Simulation summary

| Compound | Case | Functional | Remark | Isotropic 14N hyperfine parameter at the most spin-polarized atom in charge state +4 [MHz] |
|---|---|---|---|---|
| a Ga vacancy near the interface of pseudomorphic Al0.25Ga0.75N on GaN(0001) | 1.6 Å into the Al0.25Ga0.75N from interface 1, the Ga face, (0001), of GaN against Al0.25Ga0.75N, at a site bonded to 4 N | HSE06 | one site in one model; the defect moves or rebonds away from this site; this method missed its lab check | 30.4 |